Simulation summary

DFT (r2SCAN) run on MgScZr3CN4 (space group Imm2, orthorhombic), Cu in dilute solid solution finished: change in supercell volume due to one Cu atom = 2.0 Å³